Calculated properties

| Formula | Space group | Case | Method | Result |
|---|---|---|---|---|
| triclinic Pt7Ni4 | P-1 | +1% biaxial strain parallel to (010) | PET-OMat-S (machine-learned potential) | mean atomic volume 14.2 A^3/atom |
| cubic Rb2MgCaF6 | Fm-3m | - | r2SCAN meta-GGA | electron effective mass m* 0.48 m_0 |
| Zn2STe | I-42d | - | MACE-MPA-0 (machine-learned potential) | K0 53 GPa |
| tetragonal Cd2Zn2SeTe3 | P-4m2 | - | PBEsol+D3(BJ) | calculated lowest direct band-gap energy E_dir 0.841 eV |